crystal & space group & system & theory & remark & result \\
\hline
Cu5Au4Ga & P-1 & - & r2SCAN & - & atomic volume 14.3 A^3/atom \\
ScHf4N5 & #166 & Be as a dilute alloying solute & r2SCAN & - & solution energy of Be relative to its pure element 0.11 eV; enthalpy of solution of Be at saturation 0.97 eV; ΔV per Be atom -3.6 Å^3 \\
Mg2GaPN4 & #7 & - & HSE06 & - & calculated minimum vertical gap between the valence and conduction bands 5.23 eV \\
MgCoNi & #38 & (0 0 1) slab, slab: large & learned potential, on a structure that it relaxed and DFT didn't & - & MLIP adsorption energy of O (MLIP-relaxed structure, no DFT relaxation) -1.15 eV; OH adsorption energy from a machine learning potential (structure relaxed with that potential, not DFT) -1.72 eV; O adsorption energy minus OH adsorption energy from a machine-learned potential (geometry optimised with that potential, not DFT) 0.57 eV \\
TbTi4N6 & Cmcm & - & r2SCAN & 4f moments left out & magnetic moment 0.00 μB/atom \\
Bi2(TeO3)3 & P21/c & - & HSEsol & - & calculated band gap 4.06 eV \\
Bi7O6F9 & #39 & - & r2SCAN & - & enthalpy of formation -2.03 eV per atom \\
ScGeSi & #63 & - & r²SCAN+rVV10, with faces that a learned potential relaxed and DFT didn't & - & 5 nm particle formation energy from slabs optimized with a machine learning potential rather than DFT -0.391 eV per atom \\
TiNF & #59 & - & HSE06 & - & calculated minimum vertical gap between the valence and conduction bands 1.76 eV \\
Y4C5 & Pbam & dilute N solute & r2SCAN & - & solution energy of N on the C site -3.14 eV; solution energy of N on the C site at saturation 0.44 eV; misfit volume of substitutional nitrogen on the carbon sublattice -5.0 Å^3 \\
CaGeO3 perovskite & Pnma & interstitial H & a hydrogen-like model (on r²SCAN's band mass) & a hydrogen-like estimate & depth of the donor charge transition level from the CBM 0.02 eV; trap depth of the deepest defect level, relative to the nearest band edge 0.02 eV \\
Cu2MnSe4 & Imma & - & r2SCAN & with most of the surface rearranged & fraction of the Wulff shape covered by the predominant {hkl} family 33 %; mean surface energy of the equilibrium morphology 0.389 J/m2; 5 nm particle formation energy -0.300 eV per atom; particle sphericity from the Wulff construction 0.91 \\